formula & symmetry & theory & remark & top optical phonon [cm-1] \\
\hline
ZnSiO3 & C2/m & PBE & without LO-TO splitting & 884 \\
rhombohedral LuScSbBi & No. 160 & PET-OMAD-S (machine-learned potential) & without LO-TO splitting & 216 \\